DFT results

PBEsol on HSE06 geometries predicts that a complex of a substitutional gold atom and a substitutional aluminum atom in silicon-I (charge -1, spin 1/2, about Cs symmetry, nucleus: Si with 3 Si at 2.32 to 2.37 Å and 1 Au at 2.40 Å, with the most spin, mean of 2 alike) (remark: the isotropic part lacks core polarization) has an isotropic ²⁹Si hyperfine coupling a of -63.5 MHz and an axial ²⁹Si hyperfine coupling b (A∥ = a + 2b) of -17.2 MHz.